Calculated properties

compound, symmetry, method, result
C22H16F6O2S2, P-1, r2SCAN+rVV10, electron effective mass mn* (density of states) 2.8 m_0; NC (300 K) 1.2e+20 cm^-3; splitting between the lowest and second-lowest conduction bands 0.76 eV; hole eff. mass 5.9 m_0; density of states effective mass of holes 7.9 m_0; NV (300 K) 5.6e+20 cm^-3
K3CeNp2S6, C2/m, r2SCAN+rVV10, electron effective mass mn* (density of states) 0.79 m_0; NC (300 K) 1.8e+19 cm^-3; spacing of the two lowest conduction bands in the spin channel of the CBM 0.29 eV; E_CBM(opposite spin) − E_CBM 0.41 eV; density of states effective mass of holes 19 m_0; NV (300 K) 2.1e+21 cm^-3
BaCaMgSe3, Cmcm, r2SCAN+rVV10, electron effective mass mn* (density of states) 0.50 m_0; NC (300 K) 8.8e+18 cm^-3; splitting between the lowest and second-lowest conduction bands 0.54 eV; hole eff. mass 0.96 m_0; density of states effective mass of holes 1.3 m_0; NV (300 K) 3.9e+19 cm^-3
KPaO2Se, P4mm, r2SCAN, electron effective mass mn* (density of states) 11 m_0; NC (300 K) 8.7e+20 cm^-3; splitting between the lowest and second-lowest conduction bands 0.03 eV; hole eff. mass 1.2 m_0; density of states effective mass of holes 2.2 m_0; NV (300 K) 8.2e+19 cm^-3
beryllium sulfide, P6_3mc, r2SCAN, electron effective mass mn* (density of states) 1.1 m_0; NC (300 K) 3e+19 cm^-3; splitting between the lowest and second-lowest conduction bands 0.00 eV; hole eff. mass 1.1 m_0; density of states effective mass of holes 1.9 m_0; NV (300 K) 6.5e+19 cm^-3
CaMgP2O7, P-1, r2SCAN, electron effective mass mn* (density of states) 0.50 m_0; NC (300 K) 9e+18 cm^-3; splitting between the lowest and second-lowest conduction bands 1.15 eV; hole eff. mass 9.6 m_0; density of states effective mass of holes 12 m_0; NV (300 K) 1e+21 cm^-3
K2PaBr2Cl4, I4/mmm, r2SCAN+rVV10, electron effective mass mn* (density of states) 8.2 m_0; NC (300 K) 5.9e+20 cm^-3; spacing of the two lowest conduction bands in the spin channel of the CBM 0.01 eV; E_CBM(opposite spin) − E_CBM 0.45 eV; density of states effective mass of holes 24 m_0; NV (300 K) 2.9e+21 cm^-3
Tl2NpPu2S6, C2/m, r2SCAN+rVV10, electron effective mass mn* (density of states) 6.8 m_0; NC (300 K) 4.4e+20 cm^-3; spacing of the two lowest conduction bands in the spin channel of the CBM 0.01 eV; E_CBM(opposite spin) − E_CBM 0.86 eV; hole eff. mass 24 m_0; density of states effective mass of holes 15 m_0
Pb2InNpBr8, P2/m, r2SCAN+rVV10, electron effective mass mn* (density of states) 12 m_0; NC (300 K) 1.1e+21 cm^-3; spacing of the two lowest conduction bands in the spin channel of the CBM 0.00 eV; hole eff. mass 2.6 m_0; density of states effective mass of holes 4.4 m_0; NV (300 K) 2.3e+20 cm^-3
RbSrHoBr6, P-31c, r2SCAN+rVV10, electron effective mass mn* (density of states) 8.3 m_0; NC (300 K) 6e+20 cm^-3; splitting between the lowest and second-lowest conduction bands 0.00 eV; hole eff. mass 4.8 m_0; density of states effective mass of holes 10 m_0; NV (300 K) 8.5e+20 cm^-3
Y2CrN4, P2_1/m, r2SCAN, electron effective mass mn* (density of states) 2.4 m_0; NC (300 K) 9.1e+19 cm^-3; splitting between the lowest and second-lowest conduction bands 0.42 eV; hole eff. mass 1.6 m_0; density of states effective mass of holes 2.9 m_0; NV (300 K) 1.3e+20 cm^-3
Mg3Sn(CO3)4, R32, r2SCAN, electron effective mass mn* (density of states) 5.1 m_0; NC (300 K) 2.9e+20 cm^-3; splitting between the lowest and second-lowest conduction bands 0.00 eV; hole eff. mass 5.9 m_0; density of states effective mass of holes 8.7 m_0; NV (300 K) 6.5e+20 cm^-3
cubic ye'elimite (calcium sulfoaluminate), -, r2SCAN, electron effective mass mn* (density of states) 0.51 m_0; NC (300 K) 9.1e+18 cm^-3; splitting between the lowest and second-lowest conduction bands 1.89 eV; hole eff. mass 3.1 m_0; density of states effective mass of holes 3.0 m_0; NV (300 K) 1.3e+20 cm^-3
La4Si2O7S3, I4_1/amd, r2SCAN, electron effective mass mn* (density of states) 6.3 m_0; NC (300 K) 4e+20 cm^-3; splitting between the lowest and second-lowest conduction bands 0.00 eV; hole eff. mass 26 m_0; density of states effective mass of holes 12 m_0; NV (300 K) 1.1e+21 cm^-3
Cs2La2PaSe6, C2/m, r2SCAN+rVV10, electron effective mass mn* (density of states) 5.3 m_0; NC (300 K) 3.1e+20 cm^-3; spacing of the two lowest conduction bands in the spin channel of the CBM 0.00 eV; E_CBM(opposite spin) − E_CBM 0.08 eV; density of states effective mass of holes 13 m_0; NV (300 K) 1.2e+21 cm^-3
Zn2Te3O7(TeO3), Pnma, r2SCAN, electron effective mass mn* (density of states) 2.5 m_0; NC (300 K) 9.9e+19 cm^-3; splitting between the lowest and second-lowest conduction bands 0.00 eV; hole eff. mass 3.1 m_0; density of states effective mass of holes 4.6 m_0; NV (300 K) 2.5e+20 cm^-3
Sr16Mn8O29, P1, r2SCAN+U, electron effective mass mn* (density of states) 4.2 m_0; NC (300 K) 2.1e+20 cm^-3; spacing of the two lowest conduction bands in the spin channel of the CBM 0.68 eV; E_CBM(opposite spin) − E_CBM 0.03 eV; hole eff. mass 20 m_0; density of states effective mass of holes 12 m_0
Ce3ZnAlS7, P6_3, r2SCAN, electron effective mass mn* (density of states) 11 m_0; NC (300 K) 8.6e+20 cm^-3; spacing of the two lowest conduction bands in the spin channel of the CBM 0.00 eV; E_CBM(opposite spin) − E_CBM 0.55 eV; density of states effective mass of holes 33 m_0; NV (300 K) 4.8e+21 cm^-3
Na3Mg2OsO6, C2/m, r2SCAN, electron effective mass mn* (density of states) 11 m_0; NC (300 K) 9.1e+20 cm^-3; spacing of the two lowest conduction bands in the spin channel of the CBM 0.02 eV; hole eff. mass 4.1 m_0; density of states effective mass of holes 5.3 m_0; NV (300 K) 3.1e+20 cm^-3
Li3CuFe2O6, C2/m, r2SCAN+U, electron effective mass mn* (density of states) 8.7 m_0; NC (300 K) 6.4e+20 cm^-3; spacing of the two lowest conduction bands in the spin channel of the CBM 0.24 eV; hole eff. mass 2.5 m_0; density of states effective mass of holes 4.4 m_0; NV (300 K) 2.3e+20 cm^-3
ZnTiSb(PO4)3, R3c, r2SCAN, electron effective mass mn* (density of states) 39 m_0; NC (300 K) 6.2e+21 cm^-3; splitting between the lowest and second-lowest conduction bands 0.00 eV; hole eff. mass 3.5 m_0; density of states effective mass of holes 3.8 m_0; NV (300 K) 1.9e+20 cm^-3
Na2BaCuV2O8, C2/c, r2SCAN, electron effective mass mn* (density of states) 21 m_0; NC (300 K) 2.4e+21 cm^-3; spacing of the two lowest conduction bands in the spin channel of the CBM 0.00 eV; hole eff. mass 32 m_0; density of states effective mass of holes 18 m_0; NV (300 K) 1.9e+21 cm^-3
Lu4Zr3O12, P1, r2SCAN, electron effective mass mn* (density of states) 4.9 m_0; NC (300 K) 2.7e+20 cm^-3; splitting between the lowest and second-lowest conduction bands 0.12 eV; hole eff. mass 10 m_0; density of states effective mass of holes 14 m_0; NV (300 K) 1.3e+21 cm^-3
Mg2CoF6, R3, r2SCAN+U, electron effective mass mn* (density of states) 39 m_0; NC (300 K) 6.1e+21 cm^-3; spacing of the two lowest conduction bands in the spin channel of the CBM 1.01 eV; E_CBM(opposite spin) − E_CBM 0.94 eV; density of states effective mass of holes 33 m_0; NV (300 K) 4.7e+21 cm^-3
TlInAl2Cl8, R-3, r2SCAN+rVV10, electron effective mass mn* (density of states) 2.0 m_0; NC (300 K) 6.9e+19 cm^-3; splitting between the lowest and second-lowest conduction bands 0.23 eV; hole eff. mass 4.2 m_0; density of states effective mass of holes 5.2 m_0; NV (300 K) 3e+20 cm^-3
Ag2HgSnSeS3, Cm, r2SCAN+rVV10, electron effective mass mn* (density of states) 0.068 m_0; NC (300 K) 4.5e+17 cm^-3; splitting between the lowest and second-lowest conduction bands 2.42 eV; hole eff. mass 0.65 m_0; density of states effective mass of holes 1.2 m_0; NV (300 K) 3.1e+19 cm^-3
BiHfTaO6, P-31c, r2SCAN, electron effective mass mn* (density of states) 1.9 m_0; NC (300 K) 6.7e+19 cm^-3; splitting between the lowest and second-lowest conduction bands 0.31 eV; hole eff. mass 0.59 m_0; density of states effective mass of holes 0.58 m_0; NV (300 K) 1.1e+19 cm^-3
Ag3In3SnS8, R-3m, r2SCAN, electron effective mass mn* (density of states) 0.72 m_0; NC (300 K) 1.5e+19 cm^-3; splitting between the lowest and second-lowest conduction bands 0.00 eV; hole eff. mass 0.66 m_0; density of states effective mass of holes 3.8 m_0; NV (300 K) 1.9e+20 cm^-3
scandium(III) telluride, P2_1/m, r2SCAN+rVV10, electron effective mass mn* (density of states) 1.6 m_0; NC (300 K) 5.3e+19 cm^-3; splitting between the lowest and second-lowest conduction bands 0.00 eV; hole eff. mass 0.37 m_0; density of states effective mass of holes 0.45 m_0; NV (300 K) 7.7e+18 cm^-3
CaCu2GeSe4, I-42m, r2SCAN, electron effective mass mn* (density of states) 0.19 m_0; NC (300 K) 2.1e+18 cm^-3; splitting between the lowest and second-lowest conduction bands 1.07 eV; hole eff. mass 0.86 m_0; density of states effective mass of holes 1.4 m_0; NV (300 K) 4.2e+19 cm^-3
Rb4AuHBr2, P2/m, r2SCAN+rVV10, electron effective mass mn* (density of states) 0.90 m_0; NC (300 K) 2.1e+19 cm^-3; splitting between the lowest and second-lowest conduction bands 0.24 eV; hole eff. mass 11 m_0; density of states effective mass of holes 9.5 m_0; NV (300 K) 7.4e+20 cm^-3
Mg6ZnCoO8, P4/mmm, r2SCAN+U, electron effective mass mn* (density of states) 20 m_0; NC (300 K) 2.2e+21 cm^-3; spacing of the two lowest conduction bands in the spin channel of the CBM 0.23 eV; hole eff. mass 4.1 m_0; density of states effective mass of holes 5.7 m_0; NV (300 K) 3.5e+20 cm^-3